Simulation summary

With r²SCAN+D3(BJ)-ATM, we obtain for Ca substituting for Ba in Ba2LaNbO6 (C2/m, monoclinic) (1-in-6 replacement) a substitution energy of 0.47 eV.

With r²SCAN+SOC, we obtain for Sc substituting for Mg (4-fold site) in Mg3Nb6O11 (P-3m1, trigonal) (1-in-6 replacement) (remark: doubtful: it includes the strain energy of another functional's geometry) a substitution energy of -0.97 eV.

Calculations on Mn substituting for Mo in C11b MoGe2 (1-in-9 replacement) with PBEsol yield a substitution energy of 0.99 eV.

With r²SCAN+D3(BJ), we obtain for F substituting for O (4-fold site) in CaCu2O3 (Pmmn, orthorhombic) (1-in-24 replacement) a substitution energy of -0.81 eV.

Calculations on Fe substituting for Sn (7-fold site) in Ru3Sn7 (Im-3m, cubic) (1-in-28 replacement) with MACE-MPA-0 (machine-learned potential) yield a substitution energy of 1.39 eV.

With PET-MAD-S 1.6 (machine-learned potential), we obtain for Zr substituting for U in U2Co2In (P4/mbm, tetragonal) (1-in-12 replacement) a substitution energy of -2.01 eV.

Calculations on Mg substituting for Ni in ZrNi2Si2 (I4/mmm, tetragonal) (1-in-10 replacement) with SOGGA yield a substitution energy of 1.95 eV.

Calculations on C substituting for Si in MgSiO3 post-perovskite (Cmcm) (1 in 6) with AM05 (remark: doubtful: it includes the strain energy of another functional's geometry) yield a substitution energy of 7.32 eV.

With r2SCAN, we obtain for Ni substituting for Co in Mn7Co (Fm-3m, cubic) (1-in-4 replacement) (remark: doubtful: it includes the strain energy of another functional's geometry) a substitution energy of -3.31 eV.

Calculations on Pt substituting for Ni in HfZrNi2Ge4 (P4mm, tetragonal) (1-in-8 replacement) with GAM yield a substitution energy of -0.02 eV.

Calculations on Br substituting for Se in W3Se2Te4 (P-6m2, hexagonal) (1-in-8 replacement) with LDA (remark: doubtful: it includes the strain energy of another functional's geometry) yield a substitution energy of 1.10 eV.

With r²SCAN+SOC, we obtain for Cd substituting for In in Mg4Ag3In (P4/mmm, tetragonal) (1-in-4 replacement) (remark: doubtful: it includes the strain energy of another functional's geometry) a substitution energy of -0.04 eV.

With r2SCAN, we obtain for Ge substituting for Si in V4SiSb2 (C2/c, monoclinic) (1-in-4 replacement) a substitution energy of 1.10 eV.

Calculations on In substituting for Ge in Mg2Ge2PAs3 (C2) (1 in 8) with PET-MAD-S 1.6+D3(BJ) (machine-learned potential) yield a substitution energy of -0.10 eV.

With PBEsol, we obtain for Pt substituting for Fe (next to 1 Al and 13 Fe) in Fe8Al (I4/mmm) (1 in 24) a substitution energy of -0.19 eV.

With PBEsol, we obtain for B substituting for C in AcCN2F (P21/m) (1 in 6) a substitution energy of 1.10 eV.